- zinc-blende GeSi in F-43m, No. 216, interstitial Cr atom (Cr_i), ordered model, charge +1, 5 unpaired electrons: r2SCAN meta-GGA onsite force constant Φii of the chromium atom along any direction 5.1 eV/Å²